Simulation summary

crystal, space group, system, method, remark, result
"MgZnO2(Pmc21):Nb_Mg 6.25%, 1.3×10²¹ cm⁻³", -, "chemically ordered alloy, periodic neutral impurities, r2SCAN lattice of the undoped host, spin-orbit coupling neglected", TASK on r2SCAN geometries, the same calculation in HSE06 missed its lab check, Fermi energy referenced to the VBM 4.681 eV; energy upshift ΔE of the fundamental absorption edge 0.908 eV; optical effective mass of electrons m*_opt 0.528 m0; Drude plasma frequency 1.86 eV
aqueous complex formation ([Cr(C2H3O2)(H2O)5]^2+ + C2H3O2^- = [Cr(C2H3O2)2(H2O)4]^+ + H2O), -, "ligand, in any protonation state: acetate", ωB97M-V/C-PCM//B3LYP-D4 with no outer waters, the same calculation in ωB97M-V/SMD missed its lab check, lg K for complex formation at 25 °C 19.2
silicon carbide (SiC), No. 216, "carbon recoil atom, PKA coordinated by 4 Si, 184-atom supercell, 0 K, recoil direction [-0.2 -1 -0.57], 29° from the direction to a bonded neighbor, impact parameter 0.9 Å with the Si atom 1.6 Å ahead", r2SCAN molecular dynamics, "not checked against measurements; the damage lies in a narrow window, as a stronger kick left none; from the kinematics of one head-on collision with a free atom", minimum incident H ion energy to transfer the threshold displacement energy (any surviving defect) 120 eV; minimum incident He ion energy to transfer the threshold displacement energy (any surviving defect) 45.6 eV; minimum incident B ion energy to transfer the threshold displacement energy (any surviving defect) 34.3 eV; minimum incident F ion energy to transfer the threshold displacement energy (any surviving defect) 36.0 eV; minimum incident Ar ion energy to transfer the threshold displacement energy (any surviving defect) 48.1 eV; minimum incident As ion energy to transfer the threshold displacement energy (any surviving defect) 71.8 eV
"OH-terminated α-cristobalite SiO2(101), 4.9 single SiOH/nm²", -, "reaction O-Fe(iPr-amd)* + H2O → O-Fe(OH)* + HiPr-amd (co-reactant's ligand exchange; following O-H* + Fe(iPr-amd)2 → O-Fe(iPr-amd)* + HiPr-amd; the grafted Fe is bonded to one O and one OH of the surface; iPr-amd = N,N'-diisopropylacetamidinato), 1.63 nm² surface cell", r2SCAN+rVV10, this method missed its lab check on barriers; a higher saddle may lie on the way; a lower path may exist, "activation energy with respect to the adsorbed reactant 0.57 eV; apparent activation energy (TS relative to the separated reactants) -0.23 eV; reverse barrier from the adsorbed products 0.93 eV; ΔE‡_overall, largest rise from any state to a subsequent one, desorption step included 1.83 eV"